Relaxed structures from a DFT study of these cases:
- cleavage on the (110) plane of CoAl (Pm-3m)
- the (110) surface of CoAl (Pm-3m); cut between atomic planes 1.99 Å apart, with Co and Al outermost on both sides

They can include metastable forms, forms that only their symmetry keeps from distorting, and reference structures, such as a clean host or a free molecule. Many lattices were held, and may come from another functional. Learned potentials proposed many of the starting structures, and made any amorphous part.

A slab (8 Al and 8 Co atoms), relaxed in r2SCAN with the first 4 atoms held:
16
Lattice="2.8198 0 0 0 3.9878 0 0 0 26.5" pbc="T T F"
Co 0 1.993 12.232
Al 1.41 3.987 12.232
Al 1.41 1.993 14.226
Co 0 3.987 14.226
Al 1.41 1.99 6.149
Co 0 3.984 6.333
Al 1.41 3.984 8.231
Co 0 1.99 8.265
Al 1.41 1.991 10.226
Co 0 3.985 10.25
Al 1.41 0.001 16.231
Co 0 1.995 16.208
Co 0 0.002 18.192
Al 1.41 1.996 18.227
Co 0 1.996 20.125
Al 1.41 0.002 20.308
